[r2SCAN meta-GGA] SrCa4P8 in C2/m: static dielectric constant = 15.1